DFT results

HSE06 hybrid DFT predicts that a neutral In-site vacancy (V_In) (site 2 of 2) in In2S3 (indium sulphide) (Fddd) (periodic cell with 40 atoms) has a theoretical largest E_g near the Fermi energy of 1.706 eV and a theoretical energy of the lowest unoccupied state relative to the highest occupied state of 0.000 eV. Measurements on undoped In2S3 (I41/amd) find a band gap of 2.1 eV.
PET-MAD-S 1.6 (machine-learned potential) predicts that the (010) surface of Y6ZnSe5 (C2/m) (12.1 Å thick layer) has a surface formation energy of 0.92 J/m^2.
r2SCAN meta-GGA predicts that Mg2Hg2ZnCd3S8 (Pm) has a heat of formation of -0.87 eV per atom.
TPSS gives Hf3SnO8 (P2) (remark: doubtful) a m_h* (harmonic average over directions) of 2.233 m₀.